Calculated properties

At the r2SCAN meta-GGA level, CePtSi$_{2}$ [Cmcm, orthorhombic] shows a nearest-neighbour bond length d(Pt–Si) of 2.41 Å and a nearest-neighbour bond length d(Ce–Si) of 3.18 Å.
According to r2SCAN meta-GGA, Sc$_{3}$Zr$_{2}$Sb$_{3}$ [P6$_{3}$/mcm, hexagonal] has a bulk modulus B of 93 GPa.
According to r2SCAN meta-GGA, SrMg$_{2}$AuSi [I4mm, tetragonal] has a DOS(E$_{F}$) of 0.37 per eV per atom.
At the r²SCAN+rVV10 shifted to the HSE06 gap level, Sr$_{3}$InP$_{3}$ [Pnma, orthorhombic] shows a theoretical absorption onset relative to the band gap of 0.28 eV, a direct absorption edge (α = 10 μm⁻¹) of 2.64 eV, a direct-transition absorption coefficient α(589 nm) of 3.6 per μm and a limiting efficiency of a 0.5-micrometre-thick solar cell based on the direct absorption spectrum of 23.2 %.
At the r2SCAN meta-GGA level, Sr$_{3}$Ga$_{8}$Al$_{3}$ [Immm, orthorhombic] shows a 450 nm reflectance of 66 %, a 550 nm reflectance of 65 %, a 633 nm reflectance of 64 % and a 650 nm reflectance of 63 %.
At the r2SCAN meta-GGA level, Rh$_{2}$Sn [Pnma, orthorhombic] shows a (ρλ)_max (worst transport axis) of 25.4 ×10⁻¹⁶ Ω m² and a charge-current spin polarization P$_{j}$ of 15 %.
According to r2SCAN meta-GGA, RaCa$_{2}$MgSi$_{2}$O$_{8}$ [P$\bar{3}$, trigonal] has an electric field gradient (EFG) V$_{zz}$ at radium nuclei of -23.3 ×10²¹ V/m², a quadrupole asymmetry parameter for radium of 0.00, an electric field gradient (EFG) V$_{zz}$ at calcium nuclei of -0.40 ×10²¹ V/m², a quadrupole asymmetry parameter for calcium of 0.00, a size of the Ca NMR quadrupolar coupling C$_{Q}$ of 0.398 MHz and a highest pure quadrupole resonance frequency of calcium of 0.085 MHz.
According to r²SCAN+rVV10, C$_{11}$H$_{11}$F$_{3}$N$_{2}$O$_{3}$S [P$\bar{1}$, triclinic] has an effective electron mass at 12° to the [1$\bar{1}$0] direction of 6.8 m_e and an electron effective mass at 26° from the normal to the bc plane of 10 m_e.
At the r²SCAN+rVV10 shifted to the HSE06 gap level, CsKIn2Cl4 [P2/m] shows a direct absorption edge (α = 1 μm⁻¹) of 3.66 eV, a theoretical absorption onset relative to the band gap of 0.51 eV, a direct absorption edge (α = 10 μm⁻¹) of 4.30 eV, a direct-transition absorption coefficient α(589 nm) of 0.00 per μm and a limiting efficiency of a 0.5-micrometre-thick solar cell based on the direct absorption spectrum of 0.9 %.
According to r²SCAN+rVV10, Bi$_{4}$GeTe$_{7}$ [P$\bar{3}$m1, trigonal] has a tellurium 5s occupation number per atom of 1.9, a centroid of the occupied Te 5s PDOS (E$_{VBM}$ = 0) of -10.86 eV, a tellurium 5p occupation number per atom of 4.3 and a centroid of the occupied Te 5p PDOS (E$_{VBM}$ = 0) of -2.37 eV.
According to r2SCAN meta-GGA, HgRu(SO$_{4}$)$_{2}$ [P$\bar{1}$, triclinic] has a valence-band hole effective mass at an angle of 7° to c of 2.2 m_e, a valence-band hole effective mass at an angle of 5° to a of 6.3 m_e and a hole effective mass m$_{h}$* at 8° from the b* axis of 13 m_e.
According to r2SCAN meta-GGA, La$_{2}$NCl [R$\bar{3}$m, rhombohedral] has a La 5d PDOS at E$_{F}$ (states/eV/La atom) of 0.38, a La 4f PDOS at E$_{F}$ (states/eV/La atom) of 0.081, a N 2p PDOS at E$_{F}$ (states/eV/N atom) of 0.023 and a Cl 3p PDOS at E$_{F}$ (states/eV/Cl atom) of 0.022.